First-principles data

r2SCAN+rVV10 run on alpha-cristobalite SiO2 (101) surface carrying 4.9 × 10¹⁴ single silanols/cm², band of the bend of OH bonded to Ir and Si (one mode per cell) at the reacting site after the step O-H* + Ir(EtCp)(cod) → O-Ir(cod)* + EtCpH (cod = 1,5-cyclooctadiene), 1.6 nm² supercell (remark: the product may have lower forms) finished: assigned motion's contribution to the vibrational band = 58 %
RPBE run on O grain boundary diffusion along the Σ9 (221)[1-10] symmetric tilt boundary in fcc Ag (remark: the same calculation in r2SCAN missed its lab check) finished: Em of interstitial O along [1-10] = 0.12 eV, Em of interstitial O along [11-4] = 0.72 eV
HSE06 hybrid DFT run on monoclinic ZrO2, defect pair of a La atom occupying a Zr lattice site and a Ta atom occupying a Zr lattice site (La_{Zr}–Ta_{Zr}), charge -1, spin 1/2, about C1 symmetry, nucleus: Zr with 7 O at 2.02 to 2.29 Å, 3.96 Å from the atom with the most spin finished: integrated spin magnetization in the atom's Voronoi volume = 0.024 electrons, s contribution to the site's PAW-sphere spin magnetisation = 0.002 electrons, atomic d spin population ρd (PAW sphere) = 0.018 electrons
r2SCAN ΔSCF on r2SCAN+rVV10 geometries run on hydroxyl-covered m-HfO2(-111) with terminal OH at 2.3/nm², bridging OH at 2.3/nm² and H2O at 2.3/nm², F atom (bonded to 2 Hf of the surface) of reacted F2 (split into 2 × F (on Hf)), surface coverage 0.76 nm⁻² (remark: not checked against measurements; other products may be lower) finished: chemical shift ΔEb of the fluorine 1s binding energy relative to fluorine bonded to fluorine in F2 vapour = -7.50 eV, initial-state contribution to the F 1s core-level shift relative to F bonded to F in gas-phase F2 = -4.46 eV, final-state contribution ΔE_final to the F 1s BE shift from F bonded to a neighboring F in gaseous F2 = -3.04 eV
r2SCAN on HSE06 geometries run on rutile SnO2 (P42/mnm), Ga on Sn's site next to interstitial H, charge +1, spin 1/2, about C1 symmetry, nucleus: Sn with 6 O at 2.06 to 2.07 Å, 4.77 Å from the atom with the most spin (remark: the isotropic part lacks core polarization) finished: a_iso(¹¹⁹Sn) = 27.3 MHz, anisotropic part (A∥ − a)/2 of the ¹¹⁹Sn hyperfine interaction = -0.50 MHz
PBEsol on HSE06 geometries run on sinoite (Si2N2O), defect pair of an Al atom occupying a Si lattice site and an Al atom occupying a Si lattice site (Al_{Si}–Al_{Si}), charge +1, spin 3/2, about C1 symmetry, nucleus: Al with 1 O at 1.68 Å and 3 N at 1.80 to 1.90 Å, part of the defect, 1.86 Å from the atom with the most spin (remark: not a gapped ground state in this method; the sign means little, as η is near 1) finished: ²⁷Al quadrupolar coupling constant = -8.86 MHz
DFT (PBEsol) run on diffusion of the pair of substitutional Ni and a vacancy on Cu sites along the (112)[1-10] symmetric tilt grain boundary in θ-CuAl2 (remark: not checked against measurements) finished: E_segr vs the same defect in bulk CuAl2 (<0 = bound) = -1.02 eV
HSE06 hybrid DFT run on w-AlN, defect pair of a C atom occupying a N lattice site and a Li atom occupying an Al lattice site (C_{N}–Li_{Al}), charge -2, spin 1/2, about C3v symmetry, nucleus: Al with 4 N at 1.83 to 1.91 Å, 4.88 Å from the atom with the most spin, mean of 3 alike (remark: the isotropic part lacks core polarization) finished: a_iso(²⁷Al) = 2.73 MHz, ²⁷Al anisotropic hyperfine constant b (A∥ = a + 2b) = 0.43 MHz